HSE06 on r²SCAN geometries predicts that an In atom (neighbours O at 2.10, 2.12, 2.14, 2.22, 2.36 and 2.46 Å; nearest metal Zn at 3.07 Å; 3.0 Å from the defect) at an O vacancy (charge +2; the missing O was bonded to 2 In and 1 Ga; nearest metals In at 2.5 Å, Ga at 3.0 Å, In at 3.0 Å, Zn at 3.1 Å and In at 3.3 Å) in low-density a-InGaZnO4 model with ρ = 5.53 g·cm⁻³ (remark: such values missed their lab check, which had only other elements; a learned potential made the glass) has a ¹¹⁵In quadrupole coupling C_Q (eQV_zz/h) of 303 MHz and an asymmetry parameter η of the electric field gradient tensor of 0.07.

harmonic transition-state theory on RPBE//rev-vdW-DF2 gives the dissociation of adsorbed CNH into adsorbed CN and H on the Al/Ir-terminated IrAl(110) surface a log₁₀ of the forward rate constant kf (s⁻¹) at 200 °C of 1.9, a log₁₀ of the forward rate constant kf (s⁻¹) at 300 °C of 3.7, a log₁₀ of the forward rate constant kf (s⁻¹) at 400 °C of 4.9 and a common logarithm of the rate constant of the back reaction in s⁻¹ per site, at 300 °C and unit coverages of 5.0.